- Fe1 Mo1 (space group Pm-3m, No. 221): SevenNet-0 (machine-learned potential) V/N 13.3 Å3/atom